First-principles data

* t-HfO₂(100) surface, slab thickness = 7.2 Å: PBE0@PBE theoretical smallest direct gap 6.396 eV [observed: bulk HfO2 (phase not stated): smallest direct gap = 5.9 eV]